First-principles data

When an H atom (of a hydroxyl; nearest O at 0.970 and 2.05 Å; its O has Ga at 1.87 Å (which has 4 O), Zn at 2.02 Å (4 O)) at interstitial H (charge +1; as a hydroxyl; nearest metals Ga at 2.5 Å, Zn at 2.5 Å, Zn at 2.6 Å, In at 2.8 Å and Ga at 3.0 Å) in amorphous In-Ga-Zn oxide (In:Ga:Zn = 1:2:1) is calculated with r²SCAN (remark: such values missed their lab check, which had only other elements; a learned potential made the glass), the quadrupole coupling C_Q of ²H is 0.278 MHz and the field-gradient asymmetry η is 0.06.
We ran LAK on r²SCAN geometries on an H atom (neighbours Zn at 1.69 Å (which has 4 O), Ga at 1.74 Å (4 O); nearest O at 2.45 and 2.46 Å) at interstitial H (charge -1; as H on metal; nearest metals Zn at 1.7 Å, Ga at 1.7 Å, Zn at 2.5 Å, Zn at 2.9 Å and Zn at 3.1 Å) in a-InGaZnO (In:Ga:Zn = 1:3:6) (remark: such values missed their lab check, which had only other elements; a learned potential made the glass; usually not the lowest form at this charge; the sign means little, as η is near 1) and found that its quadrupole coupling C_Q of ²H is -0.045 MHz and its field-gradient asymmetry η is 0.94.
When an H atom (neighbours Zn at 1.75 Å (which has 3 O), In at 2.03 Å (4 O); nearest O at 2.79 and 2.82 Å) at an O vacancy holding one H (charge +1; as H on metal; the missing O was bonded to 2 In and 2 Zn; nearest metals Zn at 2.0 Å, Zn at 2.0 Å, In at 2.2 Å, In at 2.9 Å and Zn at 3.2 Å) in amorphous In-Zn-O with In:Zn = 1:5 is calculated with LAK on r²SCAN geometries (remark: such values missed their lab check, which had only other elements; a learned potential made the glass), the quadrupole coupling C_Q of ²H is 0.039 MHz and the field-gradient asymmetry η is 0.51.
When an H atom (neighbours Ga at 1.55 Å (which has 3 O), Zn at 1.97 Å (4 O); nearest O at 2.46 and 2.68 Å) at an O vacancy with one H 2.2 Å away (charge -1; as H on metal; the missing O was bonded to 1 Ga and 2 Zn; the metals nearest to the vacant site are In at 1.6 Å, In at 1.8 Å, Ga at 2.5 Å, Zn at 2.6 Å and Zn at 3.2 Å) in amorphous In-Ga-Zn oxide (In:Ga:Zn = 2:1:3) is calculated with LAK on r²SCAN geometries (remark: such values missed their lab check, which had only other elements; a learned potential made the glass; the structure isn't a minimum in HSE06; metals trap two of the electrons, and in HSE06 such forms are almost never as stable as charge +1; includes a lasting rearrangement of the glass), the quadrupole coupling C_Q of ²H is 0.093 MHz and the field-gradient asymmetry η is 0.10.
We ran r²SCAN on an H atom (neighbours Ga at 1.68 Å (which has 3 O), Ga at 1.73 Å (3 O); nearest O at 2.69 and 2.82 Å) at an O vacancy holding one H (charge +1; as H on metal; the missing O was bonded to 3 Ga; nearest metals Ga at 1.6 Å, Ga at 2.2 Å, Ga at 2.7 Å, Zn at 3.2 Å and Ga at 3.5 Å) in amorphous Ga-Zn-O with Ga:Zn = 2:1 (remark: such values missed their lab check, which had only other elements; a learned potential made the glass) and found that its quadrupole coupling C_Q of ²H is 0.062 MHz and its field-gradient asymmetry η is 0.58.
We ran r²SCAN on an H atom (neighbours Ga at 1.64 Å (which has 3 O), Zn at 1.94 Å (3 O); nearest O at 2.82 and 2.85 Å) at an O vacancy holding one H (charge +1; as H on metal; the missing O was bonded to 1 Ga and 3 Zn; nearest metals Ga at 1.8 Å, Zn at 2.0 Å, Zn at 2.3 Å, Zn at 3.1 Å and Ga at 3.4 Å) in amorphous Ga-Zn-O with Ga:Zn = 1:2 (remark: such values missed their lab check, which had only other elements; a learned potential made the glass; includes a lasting rearrangement of the glass) and found that its quadrupole coupling C_Q of ²H is 0.064 MHz and its field-gradient asymmetry η is 0.24.
We ran LAK on r²SCAN geometries on an H atom (of a hydroxyl; nearest O at 0.971 and 2.24 Å; its O has Ga at 2.06 Å (which has 6 O), Zn at 2.07 Å (4 O), Ga at 2.25 Å (5 O)) at interstitial H (charge +1; as a hydroxyl; nearest metals Ga at 2.3 Å, Zn at 2.3 Å, Ga at 2.6 Å, Ga at 2.7 Å and Ga at 2.8 Å) in amorphous Ga-Zn-O with Ga:Zn = 5:1 (remark: such values missed their lab check, which had only other elements; a learned potential made the glass; includes a lasting rearrangement of the glass) and found that its quadrupole coupling C_Q of ²H is 0.285 MHz and its field-gradient asymmetry η is 0.03.
When an H atom (neighbours In at 1.92 Å (which has 5 O), In at 1.95 Å (4 O); nearest O at 2.67 and 2.70 Å) at an O vacancy holding one H (charge -1; as H on metal; the missing O was bonded to 3 In; nearest metals In at 1.7 Å, In at 1.9 Å, In at 2.2 Å, In at 3.3 Å and In at 3.7 Å) in amorphous In-Zn-O with In:Zn = 2:1 is calculated with LAK on r²SCAN geometries (remark: such values missed their lab check, which had only other elements; a learned potential made the glass; it may ionize in a larger cell; metals trap two of the electrons, and in HSE06 such forms are almost never as stable as charge +1), the quadrupole coupling C_Q of ²H is -0.033 MHz and the field-gradient asymmetry η is 0.87.